| compound | functional | result |
|---|---|---|
| MoSi2(101) on top of tetragonal GeO2(110), lattice match 3 | r2SCAN+rVV10 | shortest interatomic distance across the interface 1.70 Å; interfacial dipole -0.837 eV |
| ZrGeO4(001) on top of Pb3O4(100) | r2SCAN+rVV10 | work of separation per unit area 0.791 J m-2; shortest interatomic distance across the interface 2.09 Å; interfacial dipole 0.957 eV |